First-principles data

DFT-PBEsol predicts that a (100) slab of VRh₂Ga [I4/mmm, tetragonal] (3.9 Å thick) has a computed band gap of 0.00 eV.
DFT-r2SCAN predicts that a (0001) film of HfSi2 (about 11 Å thick, with Zr for the outermost Hf) has a computed band gap of 0.00 eV.